We ran HSE12s on tetragonal CuIn₃As₂S₂ (P4̄m2, tetragonal) (remark: without LO-TO splitting) and found that its top zone-centre optical mode is 302 cm^-1. When Ti2GaB6 (R-3m) is calculated with HSE06, the atomic volume is 8.6 Å^3/atom. When Cu2AgAl3 (P4/mmm) is calculated with r²SCAN, the formation energy per atom is -0.10 eV per atom. When Mo2SSeTe2 (Pm) (on the lattice of Ti2SSeTe2) is calculated with r2SCAN+rVV10, the computed bandgap is 0.00 eV.